First-principles data

| Compound | Symmetry | Theory | Remark | Mixing energy relative to NaH4N3C3O4 and LiH4N3C3O4 in the P-1 structure [meV per atom] |
|---|---|---|---|---|
| triclinic NaLiH8N6C6O8 | P1 | r2SCAN+D3(BJ) | doubtful: it includes the strain energy of another functional's geometry | 2.723 |